compound  symmetry  functional  hole eff. mass (directional harmonic avg.) [m₀]
B2 Ga2 N3 P1  #38  PBE  0.535